DFT results

[PBEsol + dilute-defect thermodynamics] Pt2Al3 (P-3m1), 0.2 at.% excess Al (remark: the same calculation in r2SCAN missed its lab check on diffusion in compounds): Q_eff (Al vacancy, ∥ c, 300 °C), formation plus migration = 3.66 eV, c-axis effective activation energy for diffusion mediated by Al interstitials at 300 °C, E_f + E_m = 1.14 eV